First-principles data

compound; space group; case; method; remark; result
cubic Mo15Ta; Pm-3m; niobium at the molybdenum position (site 2 of 4), substitution level 1/30; HSE06 hybrid DFT; -; ΔE_sub -0.47 eV
orthorhombic In4STe3; Fmm2; -; r2SCAN meta-GGA; -; average volume per atom 31.7 Å3/atom
CuZrF6; C2/m; -; PBEsol+DMFT; -; "maximum PM-phase persistent d-shell moment 0.967 Bohr magnetons; maximum instantaneous local moment of a d shell 0.987 Bohr magnetons"
tetragonal Pd2Ti; I4/mmm; -; MS2; -; N(E) within ~0.4 eV of E_F 0.622 states/eV per atom
orthorhombic In2STe; Ima2; -; HISS; -; calculated E_gap 0.47 eV
GdCoC2; Cc; -; DFT (PBEsol); -; formation enthalpy -0.42 eV atom⁻¹
monoclinic Mo2S6Ta; Cm; -; vdW-DF-cx; -; N(E) within ~0.2 eV of E_F 0.301 states/eV per atom
tetragonal FeNiPt2; I-4m2; (100)-oriented surface, 3.7 Å thick film; DFT (PBEsol); doubtful; spin polarisation in the vicinity of the Fermi level -50.63 %